Relaxed structures from a DFT study of an O vacancy near the interface of amorphous La2O3 on amorphous SiO2

They can include metastable forms and reference structures, such as a clean host or a free molecule. Learned potentials proposed many of the starting structures, and made any amorphous part.

A periodic cell (La36O123Si35), relaxed in r2SCAN:
194
Lattice="11 0 0 0 11 0 0 0 26.0342" pbc="T T T"
Si 1.372 3.888 0.049
O 4.563 5.788 0.009
La 4.918 10.458 0.065
O 5.725 8.109 0.274
O 0.966 8.208 0.32
La 1.338 0.857 0.465
O 7.413 10.817 0.587
O 9.978 0.422 0.816
La 8.738 2.994 0.762
O 2.742 3.347 0.812
O 0.132 3.276 0.895
La 10.335 6.463 0.865
O 3.031 10.448 1.109
La 2.824 7.065 1.391
O 6.066 3.3 1.522
O 8.806 4.977 2.17
O 5.386 10.589 2.448
O 9.496 8.3 2.536
La 7.232 9.005 2.52
O 0.923 6.144 2.556
La 6.462 5.375 2.725
O 8.587 2.034 2.839
O 1.272 0.878 2.919
O 4.105 5.742 2.935
La 10.045 0.025 3.281
La 2.715 3.843 3.302
La 6.317 1.612 3.387
O 2.788 8.316 3.399
La 3.152 10.626 3.478
O 3.942 2.105 4.077
O 6.374 7.5 4.07
La 9.587 3.886 4.215
La 0.137 7.549 4.198
O 7.936 10.226 4.429
O 6.906 4.088 4.468
O 0.958 3.674 4.803
O 0.321 9.813 4.911
O 10.117 1.623 5.042
La 3.998 7.126 4.984
O 3.53 4.902 5.587
O 9.979 5.776 5.626
La 1.289 1.497 5.706
O 6.389 1.514 5.691
O 1.75 7.32 6.015
La 7.382 8.511 6.139
La 5.346 3.52 6.195
O 2.938 10.718 6.218
La 8.447 0.944 6.447
La 1.366 5.105 6.721
O 5.25 8.203 6.951
La 1.229 9.35 7.077
O 1.554 2.763 7.641
O 8.798 3.015 7.611
O 7.264 10.311 7.697
La 8.757 5.566 7.808
O 8.884 7.938 7.835
La 4.805 10.534 7.845
O 10.601 0.185 7.859
O 6.335 4.799 7.95
O 5.028 1.97 8.279
O 10.882 5.141 8.601
O 2.866 8.99 8.635
O 2.856 5.436 8.854
La 10.635 2.595 9.105
La 4.512 7.103 9.129
La 7.033 2.908 9.27
La 3.215 3.021 9.293
La 9.201 9.84 9.257
O 8.869 1.331 10.116
O 8.441 4.625 10.117
O 4.992 9.548 10.144
La 1.097 5.938 10.444
O 0.076 8.801 10.529
O 2.545 1.118 10.649
O 1.194 3.611 10.661
La 2.426 9.72 10.784
O 5.984 6.841 11.17
O 3.059 7.285 11.164
O 4.167 3.783 11.483
O 8.343 9.83 11.524
O 6.527 2.416 11.607
La 6.202 9.014 11.922
La 7.979 5.397 12.116
La 8.5 1.181 12.32
Si 5.372 3.188 12.43
La 2.087 2.475 12.466
O 10.632 6.247 12.618
La 10.176 8.738 12.719
La 4.201 6.11 12.793
O 0.022 1.49 12.896
O 1.429 9.538 13.033
O 5.979 4.512 13.144
O 1.903 4.998 13.144
O 8.849 3.431 13.252
O 4.583 2.173 13.432
O 8.114 7.551 13.373
Si 0.568 5.63 13.802
O 3.511 10.939 13.81
O 5.628 7.714 14.005
O 9.653 10.692 14.061
Si 2.165 10.166 14.313
Si 10.738 0.837 14.37
O 6.096 0.243 14.511
Si 7.112 7.715 14.646
Si 4.522 1.062 14.744
Si 9.484 3.53 14.725
O 10.732 4.582 14.726
O 0.995 6.88 14.822
O 1.136 0.254 15.016
O 10.058 2.079 15.228
O 2.59 8.926 15.295
O 3.527 6.341 15.382
O 7.45 9.138 15.363
O 8.294 4.058 15.721
O 7.439 6.566 15.745
Si 2.261 7.398 15.686
Si 6.75 10.512 15.828
O 5.654 4.747 16.173
Si 7.251 5.105 16.388
O 7.843 0.441 16.597
Si 4.243 5.415 16.574
O 5.576 10.148 16.892
O 3.112 4.325 16.952
O 2.1 7.371 17.301
O 0.982 2.885 17.713
O 4.49 6.434 17.809
Si 8.305 1.138 17.971
O 7.596 5.136 17.985
O 9.913 1.331 18.072
O 7.576 2.568 18.183
Si 2.391 3.532 18.161
Si 3.338 7.446 18.366
Si 5.223 9.861 18.43
O 3.918 8.927 18.502
O 3.423 2.392 18.635
Si 10.771 2.537 18.735
O 9.77 3.809 18.919
Si 8.147 3.912 18.892
O 6.503 9.115 19.136
O 4.87 0.236 19.216
O 7.886 0.287 19.265
O 1.962 4.53 19.379
Si 3.799 1.303 19.76
O 2.863 6.936 19.8
Si 7.619 9.905 20.013
O 0.392 2.147 20.19
O 2.468 0.522 20.255
O 9.054 9.184 20.26
O 7.62 4.034 20.416
Si 2.53 5.528 20.511
O 4.437 2.153 20.994
Si 1.132 0.988 21.059
O 3.877 4.817 21.054
O 0.075 10.78 21.148
O 0.348 8.187 21.205
Si 10.28 9.395 21.324
O 6.893 10.234 21.416
O 1.527 5.923 21.733
Si 4.407 3.524 21.848
Si 7.454 3.804 21.997
Si 1.367 7.473 22.247
O 2.891 8.086 22.232
O 5.879 3.853 22.397
O 1.647 1.525 22.502
O 8.018 2.352 22.487
O 8.151 4.999 22.813
O 9.59 9.41 22.775
Si 6.33 10.111 22.89
O 4.779 9.688 23.055
O 3.49 3.328 23.172
Si 3.898 8.376 23.443
O 6.379 0.552 23.63
O 7.191 9.029 23.728
Si 2.46 2.172 23.753
O 4.929 7.199 23.827
O 0.857 7.764 23.752
Si 7.573 1.649 23.891
Si 8.772 8.703 23.947
O 9.008 7.125 24.018
Si 8.324 5.668 24.273
O 8.814 0.842 24.571
O 1.363 2.964 24.672
O 0.975 10.349 24.729
O 3.382 1.317 24.772
O 3.069 8.698 24.815
O 7.019 2.721 24.93
Si 1.36 8.836 24.933
O 6.887 5.954 25.013
O 9.241 4.884 25.295
Si 5.544 6.839 25.313
O 9.192 9.3 25.387
La 4.872 3.511 25.666
O 1.379 5.465 25.905
Si 8.846 10.824 25.887

A periodic cell (La36O123Si35, charge +1, net moment 1 μB), relaxed in r2SCAN:
194
Lattice="11 0 0 0 11 0 0 0 26.0342" pbc="T T T"
Si 1.363 3.89 0.048
O 4.577 5.781 0.036
La 4.903 10.461 0.054
O 5.726 8.11 0.281
O 0.937 8.2 0.329
La 1.329 0.863 0.467
O 7.406 10.822 0.569
O 9.965 0.439 0.815
La 8.721 2.981 0.753
O 2.733 3.351 0.812
La 10.326 6.437 0.847
O 0.119 3.294 0.901
O 3.02 10.452 1.108
La 2.811 7.055 1.375
O 6.063 3.284 1.524
O 8.784 4.973 2.162
O 5.379 10.584 2.443
O 0.911 6.122 2.549
O 9.489 8.315 2.546
La 7.225 9 2.485
La 6.449 5.357 2.725
O 8.573 2.03 2.846
O 1.266 0.892 2.93
O 4.093 5.735 2.939
La 10.033 0.024 3.276
La 2.701 3.835 3.287
La 6.3 1.598 3.386
O 2.765 8.306 3.387
La 3.143 10.616 3.467
O 6.377 7.494 4.048
O 3.938 2.119 4.081
La 9.584 3.886 4.195
La 0.14 7.55 4.169
O 7.929 10.228 4.428
O 6.896 4.07 4.491
O 0.95 3.671 4.803
O 0.333 9.817 4.896
La 3.998 7.12 4.958
O 10.105 1.625 5.053
O 3.53 4.902 5.603
O 9.951 5.77 5.63
La 1.279 1.49 5.687
O 6.322 1.464 5.712
O 1.747 7.31 5.999
La 7.416 8.491 6.092
La 5.327 3.507 6.192
O 2.956 10.708 6.193
La 8.405 0.95 6.424
La 1.358 5.102 6.698
O 5.288 8.167 6.93
La 1.251 9.344 7.04
O 1.543 2.754 7.642
O 8.71 3.028 7.614
O 7.299 10.283 7.681
La 8.739 5.566 7.792
O 8.902 7.92 7.831
La 4.838 10.517 7.787
O 10.608 0.185 7.855
O 6.234 4.839 8.03
O 5.017 1.953 8.296
O 10.861 5.143 8.585
O 2.899 8.958 8.589
O 2.85 5.412 8.854
La 4.566 7.006 9.036
La 10.594 2.619 9.065
La 9.238 9.826 9.208
La 6.989 2.922 9.295
La 3.196 2.989 9.284
O 8.858 1.34 10.099
O 8.454 4.591 10.135
O 5.009 9.559 10.115
La 1.099 5.969 10.401
O 0.141 8.73 10.532
O 2.57 1.115 10.709
O 1.155 3.611 10.653
La 2.484 9.682 10.719
O 6.047 6.791 11.111
O 3.105 7.27 11.144
O 4.159 3.742 11.522
O 8.429 9.814 11.498
O 6.464 2.292 11.669
La 6.281 8.939 11.796
La 8.044 5.407 12.116
La 8.537 1.162 12.284
La 2.013 2.512 12.436
Si 5.384 3.191 12.448
O 10.637 6.248 12.614
La 10.236 8.742 12.703
La 4.212 6.112 12.761
O 0.001 1.465 12.924
O 1.528 9.61 13.029
O 6.022 4.513 13.114
O 1.918 5.012 13.136
O 8.856 3.409 13.243
O 8.141 7.592 13.374
O 4.584 2.267 13.586
Si 0.576 5.627 13.793
O 5.633 7.762 13.935
O 3.563 10.965 14.044
O 9.66 10.661 14.103
Si 10.719 0.828 14.403
Si 2.156 10.17 14.382
O 6.185 0.363 14.611
Si 4.662 1.029 14.645
Si 7.101 7.736 14.615
Si 9.484 3.522 14.718
O 10.748 4.559 14.703
O 0.996 6.877 14.82
O 1.139 0.275 15.055
O 10.039 2.074 15.252
O 2.564 8.923 15.342
O 3.537 6.345 15.375
O 7.4 9.143 15.39
O 8.293 4.077 15.697
O 7.394 6.572 15.706
Si 2.257 7.378 15.7
Si 6.79 10.519 15.915
O 5.65 4.724 16.155
Si 7.244 5.114 16.368
Si 4.244 5.404 16.564
O 7.886 0.383 16.718
O 3.116 4.3 16.922
O 5.494 10.277 16.861
O 2.106 7.336 17.313
O 0.975 2.909 17.731
O 4.496 6.407 17.808
O 7.593 5.154 17.961
Si 8.324 1.153 18.069
O 9.929 1.342 18.146
O 7.587 2.589 18.177
Si 2.393 3.546 18.163
Si 3.354 7.432 18.367
Si 5.209 9.896 18.412
O 3.941 8.916 18.456
O 3.418 2.382 18.608
Si 10.776 2.575 18.776
O 9.766 3.842 18.928
Si 8.143 3.944 18.89
O 6.553 9.183 19.008
O 4.844 0.24 19.233
O 7.877 0.365 19.395
O 1.997 4.562 19.368
Si 3.772 1.315 19.769
O 2.898 6.959 19.815
Si 7.613 9.912 20.011
O 2.438 0.536 20.248
O 0.405 2.204 20.23
O 9.055 9.201 20.235
O 7.602 4.062 20.406
Si 2.542 5.553 20.522
O 4.408 2.174 20.99
Si 1.117 1.009 21.077
O 3.876 4.837 21.08
O 0.041 10.818 21.148
O 0.358 8.225 21.199
Si 10.27 9.415 21.316
O 6.805 10.084 21.39
O 1.514 5.948 21.72
Si 4.4 3.535 21.862
Si 7.452 3.823 21.991
Si 1.358 7.495 22.248
O 2.887 8.095 22.252
O 5.878 3.845 22.398
O 1.655 1.514 22.518
O 8.038 2.379 22.476
O 8.137 5.029 22.799
O 9.562 9.404 22.758
Si 6.317 10.076 22.898
O 4.765 9.688 23.136
O 3.486 3.333 23.186
Si 3.884 8.362 23.478
O 6.406 0.549 23.558
Si 2.461 2.171 23.766
O 4.917 7.181 23.844
O 0.835 7.775 23.75
O 7.188 9.018 23.753
Si 7.58 1.651 23.865
O 9.018 7.124 24.047
Si 8.773 8.701 23.953
Si 8.322 5.667 24.272
O 8.818 0.851 24.559
O 1.354 2.955 24.679
O 0.976 10.348 24.74
O 3.388 1.321 24.784
O 3.047 8.664 24.849
O 7.002 2.702 24.916
Si 1.34 8.83 24.946
O 6.89 5.952 25.023
O 9.235 4.859 25.28
Si 5.548 6.834 25.328
O 9.204 9.313 25.382
La 4.87 3.506 25.664
O 1.375 5.465 25.89
Si 8.842 10.834 25.875

A periodic cell (La36O123Si35, charge +2), relaxed in r2SCAN:
194
Lattice="11 0 0 0 11 0 0 0 26.0342" pbc="T T T"
Si 1.358 3.892 0.046
La 4.888 10.462 0.049
O 4.588 5.78 0.054
O 5.728 8.115 0.282
O 0.918 8.191 0.333
La 1.325 0.868 0.472
O 7.401 10.833 0.568
La 8.707 2.977 0.737
O 9.959 0.451 0.813
O 2.727 3.353 0.811
La 10.323 6.415 0.835
O 0.11 3.317 0.907
O 3.008 10.452 1.115
La 2.803 7.047 1.361
O 6.068 3.265 1.52
O 8.76 4.976 2.157
O 5.374 10.569 2.446
O 0.903 6.103 2.549
La 7.225 8.987 2.454
O 9.498 8.342 2.565
La 6.43 5.325 2.737
O 8.57 2.03 2.844
O 4.075 5.726 2.945
O 1.281 0.929 2.956
La 10.027 0.026 3.269
La 2.673 3.828 3.268
La 6.304 1.571 3.371
O 2.729 8.297 3.385
La 3.134 10.602 3.472
O 6.378 7.488 4.034
O 3.979 2.192 4.117
La 0.162 7.566 4.147
La 9.578 3.886 4.175
O 7.929 10.232 4.42
O 6.884 4.033 4.519
O 0.938 3.667 4.811
La 3.998 7.111 4.941
O 0.358 9.839 4.881
O 10.08 1.631 5.063
O 3.526 4.916 5.631
O 9.928 5.76 5.644
O 6.264 1.383 5.724
La 1.251 1.484 5.681
O 1.751 7.309 6.011
La 7.432 8.478 6.054
O 2.982 10.71 6.141
La 5.262 3.427 6.15
La 8.369 0.945 6.41
La 1.35 5.098 6.685
O 5.325 8.088 6.937
La 1.289 9.357 7.016
O 8.61 3.038 7.615
O 1.517 2.745 7.66
O 7.326 10.254 7.689
O 10.614 0.182 7.84
La 8.737 5.566 7.765
O 8.895 7.895 7.832
La 4.85 10.497 7.764
O 6.075 4.866 8.139
O 4.983 1.935 8.302
O 10.837 5.159 8.577
O 2.955 9.093 8.559
O 2.834 5.364 8.852
La 4.682 6.759 8.921
La 10.543 2.66 9.045
La 9.281 9.809 9.161
La 3.159 2.943 9.298
La 6.941 2.906 9.304
O 8.838 1.341 10.077
O 8.456 4.525 10.14
O 5.005 9.769 10.232
La 1.107 6.024 10.371
O 0.197 8.629 10.537
O 1.09 3.626 10.661
La 2.586 9.686 10.699
O 2.58 1.15 10.819
O 6.121 6.719 11.035
O 3.168 7.256 11.112
O 8.518 9.803 11.472
O 4.149 3.733 11.572
La 6.371 8.866 11.664
O 6.398 2.185 11.76
La 8.108 5.401 12.101
La 8.573 1.137 12.248
La 1.916 2.584 12.445
Si 5.4 3.222 12.459
O 10.641 6.248 12.618
La 4.222 6.143 12.735
La 10.285 8.738 12.684
O 10.986 1.413 12.956
O 6.064 4.524 13.105
O 1.943 5.059 13.123
O 1.613 9.64 13.053
O 8.868 3.382 13.228
O 8.169 7.612 13.372
O 4.595 2.333 13.721
Si 0.587 5.63 13.791
O 5.647 7.845 13.857
O 9.639 10.626 14.142
Si 4.824 0.901 14.304
O 3.582 10.976 14.291
Si 10.685 0.8 14.44
Si 2.114 10.143 14.464
Si 7.097 7.756 14.58
O 6.282 0.42 14.652
Si 9.49 3.509 14.706
O 10.786 4.51 14.663
O 0.99 6.862 14.842
O 1.11 0.256 15.109
O 10.016 2.061 15.271
O 3.553 6.346 15.373
O 2.541 8.904 15.403
O 7.377 9.139 15.418
O 8.307 4.109 15.665
O 7.328 6.575 15.664
Si 2.254 7.342 15.73
Si 6.837 10.507 15.995
O 5.649 4.688 16.137
Si 7.237 5.119 16.344
Si 4.251 5.383 16.556
O 7.926 0.364 16.782
O 5.464 10.388 16.841
O 3.115 4.28 16.895
O 2.115 7.281 17.339
O 0.97 2.927 17.75
O 4.514 6.373 17.807
O 7.592 5.17 17.933
Si 8.336 1.173 18.134
O 9.937 1.355 18.208
O 7.595 2.608 18.169
Si 2.394 3.562 18.163
Si 3.384 7.411 18.369
O 3.965 8.903 18.384
Si 5.195 9.925 18.393
O 3.417 2.39 18.601
Si 10.778 2.609 18.809
O 9.763 3.874 18.929
Si 8.14 3.972 18.884
O 6.575 9.236 18.927
O 4.81 0.238 19.239
O 2.023 4.605 19.348
O 7.851 0.408 19.458
Si 3.747 1.325 19.776
O 2.96 6.98 19.837
Si 7.599 9.92 20.007
O 2.407 0.554 20.239
O 9.048 9.225 20.219
O 0.409 2.257 20.265
O 7.587 4.086 20.393
Si 2.556 5.576 20.529
O 4.389 2.177 20.994
Si 1.1 1.031 21.091
O 3.869 4.838 21.101
O 0.009 10.854 21.147
O 0.359 8.261 21.192
Si 10.258 9.438 21.31
O 6.741 9.991 21.363
O 1.508 5.979 21.703
Si 4.397 3.534 21.874
Si 7.452 3.839 21.982
Si 1.35 7.521 22.245
O 2.88 8.118 22.263
O 5.88 3.839 22.394
O 1.659 1.507 22.531
O 8.057 2.403 22.465
O 9.542 9.411 22.748
O 8.129 5.053 22.785
Si 6.307 10.06 22.891
O 3.49 3.327 23.202
O 4.757 9.697 23.182
O 6.428 0.552 23.491
Si 3.872 8.364 23.496
O 0.819 7.789 23.747
Si 7.586 1.657 23.84
Si 2.461 2.167 23.777
O 7.182 9.017 23.757
O 4.902 7.178 23.854
Si 8.768 8.705 23.953
O 9.021 7.13 24.058
Si 8.318 5.674 24.264
O 8.816 0.861 24.555
O 1.348 2.949 24.685
O 3.386 1.318 24.799
O 0.971 10.352 24.755
O 6.989 2.692 24.898
O 3.031 8.654 24.868
O 6.888 5.954 25.018
Si 1.324 8.83 24.954
O 9.227 4.852 25.267
Si 5.549 6.834 25.332
O 9.201 9.324 25.38
La 4.872 3.506 25.657
O 1.377 5.468 25.881
Si 8.838 10.844 25.87

A periodic cell (La36O123Si35, charge +2), relaxed in r2SCAN:
194
Lattice="11 0 0 0 11 0 0 0 26.0342" pbc="T T T"
Si 1.318 3.936 0.062
O 4.528 5.839 0.063
La 4.877 10.496 0.053
O 0.851 8.231 0.293
O 5.692 8.158 0.282
La 1.3 0.889 0.433
O 7.366 10.872 0.57
O 9.917 0.51 0.815
La 8.669 3.028 0.786
O 2.679 3.4 0.846
O 0.058 3.342 0.892
La 10.271 6.476 0.887
O 2.971 10.415 1.083
La 2.752 7.167 1.333
O 5.932 3.337 1.56
O 8.69 4.995 2.208
La 7.24 9.085 2.509
O 5.338 10.649 2.459
O 0.853 6.158 2.596
O 9.523 8.354 2.555
La 6.319 5.429 2.741
O 1.214 0.971 2.863
O 8.438 2.044 2.9
O 4.006 5.871 2.949
La 10.032 0.135 3.249
La 2.578 4.072 3.265
La 6.189 1.698 3.379
O 2.555 8.345 3.359
La 3.058 10.597 3.447
O 6.33 7.565 4.006
La 0.172 7.664 4.185
La 9.406 4.049 4.284
O 3.597 2.302 4.377
O 6.727 4.039 4.479
O 8.051 10.142 4.485
O 0.857 3.932 4.872
O 0.499 10.033 4.908
O 10.122 1.785 4.991
La 3.978 7.373 5.009
La 1.315 1.715 5.486
O 9.411 6.104 5.58
O 6.201 1.386 5.697
O 3.629 5.137 5.686
O 3.404 10.036 5.859
La 7.59 8.263 6.042
La 5.211 3.486 6.225
O 1.663 7.44 6.168
La 8.388 0.923 6.3
La 1.582 5.159 6.852
O 5.424 7.98 6.951
La 1.413 9.62 6.979
O 1.654 2.696 7.571
O 8.667 3.006 7.574
O 7.454 10.223 7.562
La 5.027 10.452 7.56
O 10.556 0.255 7.747
La 8.789 5.542 7.905
O 6.294 4.85 8.101
O 8.749 7.811 8.107
O 5.116 1.916 8.302
O 10.96 5.031 8.629
O 2.791 10.765 8.652
O 2.938 5.443 8.831
La 10.594 2.535 8.903
La 4.934 6.629 8.939
La 9.3 9.824 9.139
La 7.016 2.863 9.316
La 3.113 2.102 9.364
O 4.986 9.136 9.822
O 8.869 1.304 10.05
O 8.497 4.468 10.205
La 1.336 5.65 10.451
O 0.284 8.873 10.474
O 1.243 3.245 10.636
La 2.592 9.609 10.708
O 6.204 6.613 11.102
O 3.183 7.168 11.189
O 2.945 0.847 11.399
O 8.47 9.767 11.418
O 4.135 3.616 11.538
La 6.351 8.789 11.562
O 6.368 2.032 11.748
La 8.596 1.093 12.226
La 8.145 5.359 12.153
Si 5.388 3.112 12.418
La 1.99 2.491 12.619
O 10.66 6.218 12.61
La 10.312 8.72 12.601
La 4.283 6.069 12.766
O 10.994 1.353 12.952
O 6.083 4.409 13.051
O 1.933 4.988 13.081
O 1.627 9.543 13.055
O 8.86 3.302 13.242
O 8.186 7.634 13.328
O 4.607 2.285 13.749
Si 0.592 5.579 13.778
O 5.669 7.847 13.817
O 9.648 10.551 14.113
Si 4.831 0.826 14.262
O 3.594 10.902 14.347
Si 10.688 0.727 14.428
Si 7.12 7.754 14.542
Si 2.127 10.074 14.457
O 6.291 0.342 14.61
O 10.802 4.433 14.629
Si 9.501 3.436 14.708
O 1.009 6.773 14.851
O 1.116 0.191 15.09
O 10.029 1.987 15.271
O 3.577 6.298 15.367
O 2.534 8.84 15.412
O 7.387 9.092 15.452
O 7.353 6.516 15.569
O 8.338 4.061 15.674
Si 2.265 7.279 15.729
Si 6.844 10.481 15.981
O 5.673 4.658 16.128
Si 7.262 5.092 16.317
Si 4.276 5.345 16.559
O 7.92 0.374 16.753
O 5.48 10.38 16.843
O 3.137 4.243 16.894
O 2.129 7.213 17.337
O 0.968 2.912 17.733
O 4.535 6.341 17.806
O 7.61 5.181 17.908
Si 8.32 1.181 18.111
O 9.922 1.355 18.201
O 7.59 2.622 18.166
Si 2.385 3.555 18.162
O 3.962 8.88 18.345
Si 3.4 7.382 18.356
Si 5.183 9.913 18.385
O 3.395 2.393 18.644
Si 10.773 2.606 18.793
O 9.768 3.879 18.91
Si 8.146 3.987 18.873
O 6.549 9.225 18.955
O 4.774 0.219 19.233
O 1.987 4.629 19.312
O 7.817 0.415 19.427
Si 3.732 1.311 19.799
O 2.982 6.976 19.833
Si 7.572 9.941 20.011
O 9.022 9.25 20.227
O 2.392 0.545 20.275
O 0.405 2.262 20.25
O 7.609 4.12 20.39
Si 2.534 5.576 20.506
O 4.396 2.149 21.017
Si 1.079 1.046 21.102
O 3.83 4.803 21.065
O 0.34 8.287 21.167
O 10.978 10.879 21.172
Si 10.234 9.457 21.314
O 6.727 10.056 21.373
O 1.491 5.997 21.677
Si 4.388 3.53 21.861
Si 7.442 3.881 21.979
Si 1.331 7.541 22.215
O 2.859 8.144 22.241
O 5.865 3.882 22.366
O 1.627 1.555 22.537
O 8.027 2.446 22.486
O 8.106 5.089 22.805
O 9.521 9.41 22.753
Si 6.274 10.113 22.895
O 3.49 3.347 23.199
O 4.724 9.736 23.172
O 6.382 0.602 23.511
Si 3.84 8.4 23.481
O 0.788 7.802 23.713
Si 2.437 2.212 23.777
O 7.15 9.071 23.765
Si 7.543 1.707 23.861
O 4.872 7.22 23.851
Si 8.732 8.741 23.967
O 8.966 7.166 24.103
Si 8.271 5.705 24.292
O 8.779 0.906 24.556
O 1.341 3.018 24.684
O 0.926 10.38 24.71
O 3.345 1.357 24.81
O 2.983 8.679 24.844
O 6.946 2.732 24.932
Si 1.275 8.857 24.913
O 6.826 5.969 25.026
O 9.169 4.892 25.311
Si 5.503 6.877 25.335
O 9.171 9.375 25.384
La 4.811 3.566 25.657
O 1.335 5.517 25.93
Si 8.8 10.893 25.869

A periodic cell (La36O123Si35, charge +2), relaxed in r2SCAN:
194
Lattice="11 0 0 0 11 0 0 0 26.0342" pbc="T T T"
La 4.895 10.492 0.003
Si 1.361 3.872 0.091
O 4.537 5.816 0.056
O 5.721 8.134 0.281
O 0.892 8.178 0.291
La 1.315 0.816 0.458
O 7.391 10.854 0.553
O 9.94 0.483 0.83
La 8.672 2.982 0.768
La 10.365 6.358 0.808
O 2.72 3.316 0.856
O 0.082 3.364 0.953
O 3.008 10.367 1.066
La 2.799 7.155 1.363
O 6.001 3.321 1.604
O 8.749 5.043 2.145
O 5.379 10.669 2.425
La 7.225 9.082 2.459
O 0.867 6.139 2.579
La 6.449 5.381 2.816
O 9.515 8.583 2.755
O 1.246 0.867 2.917
O 8.544 2.082 2.884
O 4.113 5.893 2.948
La 10.005 0.08 3.306
La 2.793 3.978 3.262
O 2.603 8.355 3.402
La 3.165 10.641 3.423
La 6.299 1.629 3.482
La 9.761 3.991 4.097
O 6.398 7.579 4.052
O 3.842 2.224 4.237
La 0.22 7.668 4.207
O 7.831 10.414 4.414
O 6.818 4.005 4.561
O 1.069 3.775 4.774
La 4.002 7.305 4.984
O 10.162 1.801 5.066
O 0.265 9.97 5.102
La 1.365 1.618 5.564
O 3.638 5.084 5.644
O 10.008 5.822 5.594
O 6.119 1.371 5.888
O 3.149 10.486 5.903
La 7.463 8.574 6.04
O 1.776 7.487 6.163
La 5.276 3.55 6.267
La 8.406 1.088 6.401
La 1.499 5.173 6.767
O 5.306 8.229 6.909
La 1.352 9.598 7.06
La 4.955 10.71 7.502
O 1.545 2.749 7.591
O 7.408 10.357 7.623
O 8.57 3.114 7.663
La 8.853 5.646 7.726
O 8.868 7.959 7.833
O 10.445 0.372 7.915
O 6.298 5.069 8.056
O 5.061 2.103 8.434
O 10.942 5.107 8.565
O 2.788 10.806 8.695
O 2.855 5.662 8.809
La 4.862 6.787 8.937
La 10.491 2.662 9.026
La 9.224 9.875 9.17
La 2.968 2.158 9.383
La 6.942 3.183 9.396
O 4.966 9.081 9.942
O 8.639 4.741 10.127
O 8.666 1.523 10.199
La 1.218 5.802 10.413
O 0.266 8.807 10.444
O 1.158 3.404 10.666
La 2.55 9.659 10.744
O 6.107 6.483 11.207
O 3.154 7.171 11.309
O 2.632 0.923 11.36
O 4.112 3.409 11.493
O 8.405 9.827 11.457
La 6.301 8.79 11.685
O 6.671 3.196 11.997
La 8.202 5.339 12.129
O 5.516 0.867 12.235
La 8.43 1.167 12.332
Si 5.226 2.578 12.274
La 10.283 8.76 12.635
La 1.824 2.531 12.664
La 4.238 5.989 12.708
O 10.635 6.233 12.65
O 10.851 1.274 12.848
O 1.601 9.494 13.021
O 1.924 5.019 13.085
O 9.018 3.39 13.259
O 8.166 7.635 13.304
Si 4.985 0.748 13.828
O 4.631 2.363 13.849
Si 0.607 5.633 13.81
O 5.673 7.667 13.865
O 3.725 10.807 14.053
O 9.713 10.486 14.231
Si 2.249 10.112 14.336
Si 10.729 0.705 14.382
O 6.322 0.323 14.626
Si 7.139 7.707 14.566
O 10.873 4.495 14.729
Si 9.596 3.467 14.751
O 1.034 6.859 14.831
O 1.266 0.312 14.898
O 10.14 1.998 15.236
O 3.57 6.301 15.341
O 2.596 8.905 15.365
O 7.342 9.059 15.451
O 7.502 6.473 15.563
O 8.369 4.005 15.696
Si 2.307 7.351 15.699
O 5.706 4.716 16.044
Si 6.81 10.476 15.965
Si 7.308 5.068 16.327
Si 4.292 5.361 16.527
O 7.927 0.323 16.757
O 3.186 4.24 16.903
O 5.486 10.335 16.876
O 2.166 7.274 17.308
O 1 2.891 17.724
O 4.562 6.362 17.769
O 7.608 5.132 17.922
Si 8.345 1.133 18.096
O 9.948 1.333 18.163
O 7.607 2.574 18.174
Si 2.424 3.525 18.152
Si 3.424 7.386 18.35
O 3.984 8.877 18.423
Si 5.217 9.897 18.414
O 3.428 2.364 18.646
Si 10.798 2.574 18.776
O 9.784 3.842 18.907
Si 8.161 3.934 18.881
O 6.58 9.195 18.983
O 4.826 0.205 19.277
O 2.014 4.58 19.317
O 7.885 0.378 19.437
Si 3.759 1.287 19.807
O 2.99 6.93 19.809
Si 7.619 9.907 20.016
O 0.419 2.222 20.238
O 9.062 9.203 20.24
O 2.416 0.519 20.277
O 7.619 4.076 20.396
Si 2.554 5.538 20.499
O 4.391 2.131 21.042
Si 1.102 1.02 21.101
O 3.846 4.784 21.09
O 0.386 8.262 21.171
O 0.004 10.85 21.192
Si 10.271 9.422 21.324
O 6.79 10.035 21.389
O 1.507 5.958 21.669
Si 4.391 3.506 21.889
Si 7.447 3.853 21.984
Si 1.369 7.499 22.211
O 2.902 8.089 22.239
O 5.874 3.847 22.387
O 1.646 1.535 22.539
O 8.042 2.424 22.5
O 8.102 5.078 22.796
O 9.565 9.354 22.768
Si 6.317 10.069 22.9
O 3.497 3.324 23.236
O 4.764 9.691 23.17
O 6.415 0.554 23.531
Si 3.884 8.351 23.475
O 0.829 7.754 23.714
Si 2.454 2.167 23.794
O 4.924 7.18 23.85
O 7.188 9.026 23.774
Si 7.567 1.671 23.867
Si 8.768 8.7 23.983
O 8.999 7.124 24.147
Si 8.29 5.662 24.29
O 8.816 0.886 24.562
O 1.344 2.932 24.729
O 0.957 10.331 24.722
O 3.372 1.299 24.81
O 3.023 8.637 24.837
O 6.956 2.684 24.943
Si 1.318 8.809 24.91
O 6.858 5.921 25.056
O 9.209 4.816 25.265
Si 5.534 6.843 25.344
O 9.203 9.345 25.398
La 4.858 3.546 25.697
O 1.411 5.449 25.918
Si 8.835 10.867 25.872
